First-principles data

## Re-doped 2H-MoSe2 (P63/mmc) with 4.17% of Mo sites substituted (6.7×10²⁰ cm⁻³), bulk layered crystal, periodic array of neutral dopants, at the undoped r2SCAN+rVV10 lattice, site symmetry -6m2
r2SCAN+rVV10 results
remark: not checked against measurements
mean Re nearest-neighbour bond length: 2.511 Å
deviation of the rhenium position from the ideal site: 0.00 Å
average distance from the original host atom to its nearest neighbors before substitution: 2.530 Å